DFT results

formula, space group, case, functional, remark, result
monoclinic HfO2, P21/c, "Ir on Hf's site, charge +2, spin 3/2, about C1 symmetry, nucleus: O with 1 Ir at 1.93 Å and 2 Hf at 2.13 Å, 1.93 Å from the atom with the most spin", r2SCAN on HSE06 geometries, the ground state is unsure, ¹⁷O CQ -5.17 MHz; spin density integrated over the atom's Voronoi cell 0.140 electrons
alpha-Al₂O₃, #167, "zinc-on-aluminum substitution complexed with a silicon-on-aluminum substitution, charge -1, spin 1/2, about C1 symmetry, nucleus: O with 1 Si at 1.74 Å and 3 Al at 1.88 to 2.09 Å, 1.74 Å from the atom with the most spin", HSE06 hybrid DFT, "this charge is never the stable one; the sign means little, as η is near 1", ¹⁷O CQ -2.87 MHz; asymmetry parameter η 0.99